First-principles data

We ran r²SCAN on a (110)-oriented surface of Fe4Ir (I4/m, no. 87) (Fe termination above Fe and Ir) and found that its average surface stress (fxx + fyy)/2 (positive in tension) is 1.7 N/m. When a (001)-oriented surface of Sr2Pd (Pnma, no. 62) (Sr termination above Pd, Sr and Sr) is calculated with r²SCAN, the average surface stress (fxx + fyy)/2 (positive in tension) is 0.5 N/m. We ran r²SCAN+rVV10 on a (110)-oriented surface of ordered Sr0.8Ca0.2Te (I4/mmm, no. 139) (Sr4CaTe5 termination above Sr4CaTe5) and found that its average surface stress (fxx + fyy)/2 (positive in tension) is 0.6 N/m. When a (100)-oriented surface of LaTiAsO2 (Cmcm, no. 63) (LaTiAsO2 termination above LaTiAsO2) is calculated with r²SCAN, the average surface stress (fxx + fyy)/2 (positive in tension) is 1.0 N/m.